Relaxed structures from a DFT study of Pd at the Σ7 (21-30)[0001] symmetric tilt grain boundary in hcp Ru

They can include metastable forms and reference structures, such as a clean host or a free molecule. Learned potentials proposed many of the starting structures, and made any amorphous part.

A slab (PdRu107, net moment 4.4 μB), relaxed in r2SCAN with the first 16 atoms held:
108
Lattice="4.2623 7.1544 0 -4.2623 7.1544 0 0 0 36.46" pbc="T T F"
Ru 1.067 2.347 16.278
Ru 1.067 9.502 16.278
Ru -1.064 6.462 17.182
Ru 3.198 6.462 17.182
Ru 1.067 4.999 17.436
Ru 1.067 12.153 17.436
Ru -1.064 8.826 17.639
Ru 3.198 8.826 17.639
Ru 1.067 2.718 18.807
Ru -1.064 4.32 18.838
Ru 1.067 9.873 18.807
Ru -1.064 11.473 18.838
Ru -3.195 7.293 19.244
Ru 1.067 7.293 19.244
Ru -1.064 8.841 20.022
Ru 3.198 8.842 20.022
Ru -1.064 4.442 6.503
Ru -1.064 11.597 6.503
Ru 1.067 2.882 6.757
Ru 1.067 10.037 6.757
Ru -1.064 6.93 7.323
Ru 3.198 6.93 7.323
Ru -3.195 5.443 7.581
Ru 1.067 5.443 7.581
Ru -1.064 2.341 8.142
Ru -1.064 9.495 8.142
Ru -3.195 8.003 8.432
Ru 1.067 8.003 8.432
Ru -1.064 4.934 9.028
Ru -1.064 12.088 9.027
Ru 1.067 3.41 9.303
Ru 1.067 10.565 9.303
Ru -1.064 7.469 9.898
Ru 3.198 7.469 9.898
Ru -3.195 5.951 10.221
Ru 1.067 5.951 10.221
Ru -1.064 2.875 10.799
Ru -1.064 10.03 10.799
Ru -3.195 8.494 11.066
Ru 1.067 8.494 11.066
Ru -1.064 5.438 11.723
Ru 3.198 5.438 11.723
Ru 1.067 3.908 11.99
Ru 1.067 11.062 11.99
Ru -1.064 7.978 12.538
Ru 3.198 7.978 12.538
Ru -3.195 6.455 12.91
Ru 1.067 6.455 12.91
Ru -1.064 3.386 13.449
Ru -1.064 10.541 13.449
Ru 1.067 1.854 13.683
Ru 1.067 9.008 13.683
Ru -1.064 5.928 14.391
Ru 3.198 5.928 14.39
Ru 1.067 4.403 14.683
Ru 1.067 11.557 14.683
Ru -1.064 8.488 15.116
Ru 3.198 8.488 15.116
Ru -3.195 6.971 15.552
Ru 1.067 6.971 15.552
Ru -1.064 3.916 16.168
Ru -1.064 11.07 16.168
Ru 1.067 4.816 20.316
Ru 1.067 11.97 20.316
Ru -1.064 6.302 20.597
Ru 3.198 6.302 20.597
Ru 1.067 2.237 21.374
Ru 1.066 9.391 21.374
Ru -1.064 3.787 21.545
Ru -1.064 10.94 21.544
Ru -3.195 6.846 22.09
Ru 1.066 6.846 22.09
Ru -1.064 8.365 22.532
Ru 3.198 8.362 22.529
Ru 1.069 4.295 23.027
Ru 1.065 11.449 23.027
Ru -1.064 5.835 23.301
Ru 3.198 5.835 23.299
Ru -3.197 8.876 23.978
Ru 1.068 8.876 23.978
Ru -1.064 3.265 24.224
Ru -1.064 10.415 24.248
Ru -3.196 6.34 24.773
Ru 1.068 6.34 24.773
Ru -1.064 7.861 25.154
Ru 3.198 7.861 25.151
Ru 1.063 3.785 25.695
Ru 1.071 10.939 25.695
Ru -1.064 5.319 25.968
Ru -1.064 12.466 25.954
Ru -3.191 8.412 26.615
Ru 1.062 8.412 26.615
Ru -1.064 2.786 26.903
Ru -1.064 9.947 26.898
Ru -3.185 5.826 27.428
Ru 1.056 5.826 27.428
Ru -1.064 7.332 27.793
Ru 3.198 7.322 27.788
Ru 1.04 3.295 28.339
Ru 1.094 10.449 28.339
Ru -1.064 4.81 28.648
Ru -1.064 11.98 28.625
Ru -3.238 7.705 29.186
Ru 1.11 7.705 29.186
Ru -1.064 2.211 29.439
Pd -1.064 9.383 29.548
Ru -3.223 5.482 29.942
Ru 1.094 5.482 29.942

A slab (PdRu107, net moment 3.9 μB), relaxed in r2SCAN with the first 16 atoms held:
108
Lattice="4.2623 7.1544 0 -4.2623 7.1544 0 0 0 36.46" pbc="T T F"
Ru 1.067 2.347 16.278
Ru 1.067 9.502 16.278
Ru -1.064 6.462 17.182
Ru 3.198 6.462 17.182
Ru 1.067 4.999 17.436
Ru 1.067 12.153 17.436
Ru -1.064 8.826 17.639
Ru 3.198 8.826 17.639
Ru 1.067 2.718 18.807
Ru -1.064 4.32 18.838
Ru 1.067 9.873 18.807
Ru -1.064 11.473 18.838
Ru -3.195 7.293 19.244
Ru 1.067 7.293 19.244
Ru -1.064 8.841 20.022
Ru 3.198 8.842 20.022
Ru -1.101 4.46 6.521
Ru -1.027 11.615 6.521
Pd 1.067 2.819 6.621
Ru 1.067 10.014 6.753
Ru -1.076 6.942 7.331
Ru 3.21 6.942 7.331
Ru -3.195 5.445 7.578
Ru 1.067 5.457 7.578
Ru -1.086 2.345 8.153
Ru -1.042 9.499 8.154
Ru 1.067 7.979 8.422
Ru -3.195 7.999 8.456
Ru -1.061 4.934 9.035
Ru -1.067 12.088 9.035
Ru 1.067 3.407 9.321
Ru 1.067 10.559 9.313
Ru -1.061 7.468 9.905
Ru 3.195 7.468 9.905
Ru 1.067 5.95 10.218
Ru -3.195 5.961 10.214
Ru -1.071 2.873 10.795
Ru -1.057 10.027 10.795
Ru -3.195 8.496 11.063
Ru 1.067 8.494 11.069
Ru -1.067 5.439 11.721
Ru 3.201 5.438 11.721
Ru 1.067 3.9 11.965
Ru 1.067 11.059 11.992
Ru -1.065 7.976 12.543
Ru 3.199 7.976 12.543
Ru -3.195 6.453 12.914
Ru 1.067 6.451 12.913
Ru -1.061 3.387 13.449
Ru -1.067 10.541 13.449
Ru 1.067 1.853 13.685
Ru 1.067 9.007 13.683
Ru -1.063 5.928 14.391
Ru 3.197 5.928 14.391
Ru 1.067 4.404 14.687
Ru 1.067 11.558 14.684
Ru -1.064 8.489 15.117
Ru 3.197 8.489 15.117
Ru -3.195 6.971 15.551
Ru 1.067 6.971 15.551
Ru -1.064 3.915 16.168
Ru -1.064 11.069 16.168
Ru 1.067 4.814 20.317
Ru 1.067 11.969 20.317
Ru -1.064 6.302 20.596
Ru 3.198 6.302 20.596
Ru 1.067 2.236 21.375
Ru 1.067 9.39 21.374
Ru -1.064 3.785 21.547
Ru -1.064 10.939 21.547
Ru -3.195 6.845 22.092
Ru 1.067 6.845 22.091
Ru -1.064 8.362 22.531
Ru 3.198 8.363 22.531
Ru 1.067 4.296 23.026
Ru 1.067 11.45 23.026
Ru -1.064 5.835 23.305
Ru 3.198 5.835 23.305
Ru -3.195 8.877 23.977
Ru 1.067 8.877 23.977
Ru -1.064 3.266 24.227
Ru -1.064 10.42 24.227
Ru -3.195 6.339 24.78
Ru 1.067 6.339 24.78
Ru -1.064 7.86 25.15
Ru 3.198 7.86 25.15
Ru 1.067 3.784 25.695
Ru 1.067 10.938 25.695
Ru -1.064 5.309 25.962
Ru -1.064 12.464 25.962
Ru -3.195 8.409 26.614
Ru 1.067 8.409 26.614
Ru -1.064 2.785 26.908
Ru -1.064 9.939 26.908
Ru -3.195 5.826 27.438
Ru 1.067 5.826 27.438
Ru -1.064 7.34 27.794
Ru 3.198 7.34 27.794
Ru 1.067 3.287 28.351
Ru 1.067 10.441 28.351
Ru -1.064 4.813 28.643
Ru -1.064 11.968 28.643
Ru -3.195 7.732 29.194
Ru 1.067 7.732 29.194
Ru -1.064 2.219 29.443
Ru -1.064 9.374 29.443
Ru -3.196 5.501 29.959
Ru 1.067 5.501 29.959

A slab (PdRu107, net moment 7.3 μB), relaxed in r2SCAN with the first 16 atoms held:
108
Lattice="4.2623 7.1544 0 -4.2623 7.1544 0 0 0 36.46" pbc="T T F"
Ru 1.067 2.347 16.278
Ru 1.067 9.502 16.278
Ru -1.064 6.462 17.182
Ru 3.198 6.462 17.182
Ru 1.067 4.999 17.436
Ru 1.067 12.153 17.436
Ru -1.064 8.826 17.639
Ru 3.198 8.826 17.639
Ru 1.067 2.718 18.807
Ru -1.064 4.32 18.838
Ru 1.067 9.873 18.807
Ru -1.064 11.473 18.838
Ru -3.195 7.293 19.244
Ru 1.067 7.293 19.244
Ru -1.064 8.841 20.022
Ru 3.198 8.842 20.022
Ru -1.064 4.434 6.496
Ru -1.064 11.559 6.526
Ru 1.047 2.861 6.771
Ru 1.087 10.015 6.771
Pd 3.198 7.012 7.171
Ru -1.064 6.922 7.324
Ru -3.184 5.433 7.585
Ru 1.055 5.433 7.585
Ru -1.064 9.488 8.13
Ru -1.064 2.356 8.181
Ru -3.174 7.997 8.436
Ru 1.045 7.997 8.436
Ru -1.064 4.917 9.018
Ru -1.064 12.092 9.04
Ru 1.071 3.416 9.309
Ru 1.062 10.57 9.309
Ru -1.064 7.471 9.903
Ru 3.198 7.469 9.919
Ru -3.199 5.947 10.221
Ru 1.071 5.947 10.221
Ru -1.064 2.878 10.802
Ru -1.064 10.044 10.786
Ru -3.189 8.495 11.064
Ru 1.06 8.495 11.064
Ru -1.064 5.44 11.721
Ru 3.198 5.438 11.726
Ru 1.063 3.91 11.994
Ru 1.071 11.065 11.994
Ru -1.064 7.978 12.539
Ru 3.198 7.978 12.52
Ru -3.194 6.455 12.908
Ru 1.066 6.455 12.908
Ru -1.064 3.387 13.456
Ru -1.064 10.54 13.45
Ru 1.066 1.852 13.682
Ru 1.068 9.007 13.682
Ru -1.064 5.929 14.39
Ru 3.198 5.929 14.391
Ru 1.068 4.404 14.683
Ru 1.066 11.558 14.683
Ru -1.064 8.492 15.117
Ru 3.198 8.487 15.116
Ru -3.195 6.972 15.551
Ru 1.067 6.972 15.552
Ru -1.064 3.916 16.166
Ru -1.064 11.071 16.165
Ru 1.067 4.814 20.317
Ru 1.067 11.969 20.317
Ru -1.064 6.302 20.596
Ru 3.198 6.302 20.596
Ru 1.067 2.236 21.374
Ru 1.067 9.39 21.374
Ru -1.064 3.785 21.547
Ru -1.064 10.939 21.547
Ru -3.195 6.845 22.092
Ru 1.067 6.845 22.092
Ru -1.064 8.362 22.531
Ru 3.198 8.362 22.531
Ru 1.067 4.296 23.026
Ru 1.067 11.45 23.026
Ru -1.064 5.835 23.305
Ru 3.198 5.835 23.305
Ru -3.195 8.877 23.978
Ru 1.067 8.877 23.978
Ru -1.064 3.266 24.227
Ru -1.064 10.42 24.227
Ru -3.195 6.338 24.78
Ru 1.067 6.338 24.78
Ru -1.064 7.86 25.15
Ru 3.198 7.86 25.15
Ru 1.067 3.783 25.695
Ru 1.067 10.938 25.695
Ru -1.064 5.309 25.962
Ru -1.064 12.463 25.962
Ru -3.195 8.409 26.614
Ru 1.067 8.409 26.614
Ru -1.064 2.785 26.909
Ru -1.064 9.939 26.909
Ru -3.195 5.826 27.437
Ru 1.067 5.826 27.438
Ru -1.064 7.34 27.795
Ru 3.198 7.34 27.795
Ru 1.067 3.287 28.35
Ru 1.067 10.441 28.351
Ru -1.064 4.813 28.643
Ru -1.064 11.967 28.643
Ru -3.195 7.732 29.194
Ru 1.067 7.731 29.194
Ru -1.064 2.22 29.444
Ru -1.065 9.374 29.444
Ru -3.195 5.501 29.959
Ru 1.067 5.501 29.959
